Q: What does PET-MAD-S 1.6 (machine-learned potential) give for a (101)-oriented surface of tetragonal ScHf$_{4}$Rh$_{5}$ (P4/mmm) (thickness t = 6.3 Å)?
A: The γ$_{surf}$ is 2.31 J m⁻².

Q: What does HSE12s+SOC give for a (100)-oriented surface of orthorhombic Ca$_{2}$Pd$_{2}$Ag (Immm) (thickness t = 4.5 Å) (remark: doubtful: it includes the strain energy of another functional's geometry)?
A: The γ$_{surf}$ is 0.88 J m⁻².

Task: estimate the MACE-MPA-0 (machine-learned potential) result for a (100)-oriented surface of orthorhombic Ge$_{2}$Te$_{2}$S (Cmc2$_{1}$) (thickness t = 7.7 Å).
Answer: γ$_{surf}$ 0.18 J m⁻²

Q: What does HSE give for a (110)-oriented surface of tetragonal TaO$_{2}$ (I4$_{1}$/a) (thickness t = 3.4 Å) (remark: doubtful: it includes the strain energy of another functional's geometry)?
A: The γ$_{surf}$ is 1.22 J m⁻².

Q: What does MACE-MPA-0 (machine-learned potential) give for a (10-10)-oriented surface of hexagonal Y$_{3}$CuGa$_{2}$Al$_{3}$ (P-62m) (thickness t = 17.9 Å)?
A: The γ$_{surf}$ is 1.24 J m⁻².

Task: estimate the CHGNet 0.3.0 (machine-learned potential) result for a (110)-oriented surface of orthorhombic GaVO$_{4}$ (Cmcm) (thickness t = 9.2 Å).
Answer: γ$_{surf}$ 1.26 J m⁻²

Task: estimate the vdW-DF2 result for the (100) surface of TaNi4Ga (C2/m) (8.5 Å film) (remark: doubtful: it includes the strain energy of another functional's geometry).
Answer: γ$_{surf}$ 1.20 J m⁻²

Task: estimate the r2SCAN+SOC result for a (110)-oriented surface of orthorhombic Ag$_{2}$Cu$_{7}$ (Immm) (thickness t = 4.2 Å) (remark: doubtful: it includes the strain energy of another functional's geometry).
Answer: γ$_{surf}$ 1.35 J m⁻²